Computed values

Within r²SCAN+U, NiLi2O2 (P-3m1, #164) is found to have a minimum Li–O interatomic distance of 1.89 Å and a minimum Ni–O interatomic distance of 2.14 Å.

Within r²SCAN+U, Mg3CuK4F12 (I4/mmm, #139) is found to have a minimum Cu–F interatomic distance of 1.92 Å, a minimum Mg–F interatomic distance of 1.96 Å and a minimum K–F interatomic distance of 2.81 Å.

Within r²SCAN, Al4Zn2Ba (Cmmm, #65) is found to have a DOS at the Fermi level of 0.37 per eV per atom.

Zn9PdRh2 (P4/mmm, #123) was studied in r²SCAN, where its DOS at the Fermi level equals 0.35 per eV per atom.

Hf2GaAl6 (C2/m) was studied in r²SCAN, where its absorption cross section per unit volume of a small sphere in water from 400 to 700 nm equals 9.5 μm²/μm³ and its absorption cross section per unit volume of a small sphere in water from 700 to 1350 nm equals 3.5 μm²/μm³.

sodium tetrahydroxocuprate(II) (Na2Cu(OH)4) (Pna2_1, #33) was studied in r²SCAN+U, where its magnetic moment equals 0.09 μB/atom.

LaCoP2 (P4/nmm) was studied in r²SCAN, where its Co NQCC (absolute value) equals 14.9 MHz and its highest Co NQR frequency equals 3.19 MHz.

Tutton salt Tl2Mn(SeO4)2·6H2O was studied in r²SCAN+U, where its Pugh's ratio B/G equals 3.07, its longitudinal sound velocity v_L equals 3.00 km/s, its sound velocity v_T (shear mode) equals 1.43 km/s, its average elastic wave velocity v_m equals 1.61 km/s, its T_D equals 211 K and its minimum lattice thermal conductivity κ_min equals 0.63 W/mK.

Within r²SCAN+rVV10, AuBiTe2 (R-3m, #166) is found to have an electron effective mass in the ab plane of 0.20 m_e and an electron effective mass along [001] of 0.26 m_e.

Within r²SCAN, Mn5Y12C15 (P-62m, #189) is found to have a worst-axis resistivity scaling figure of merit ρ_0 × λ of 73.7 ×10⁻¹⁶ Ω m² and a spin polarization of the current of -29 %.

Cu2Ba2AsP (P-6m2, #187) was studied in r²SCAN, where its modulus of rigidity equals 37.7 GPa, its Young's modulus equals 93.5 GPa, its Poisson coefficient equals 0.24, its crystal density equals 5.80 g/cm³, its bulk modulus B equals 60.2 GPa and its Ranganathan–Ostoja-Starzewski anisotropy index equals 0.07.

Within r²SCAN+rVV10, ZnSn2As3 (Cc) (remark: elastically unstable) is found to have a crystal density of 5.44 g/cm³.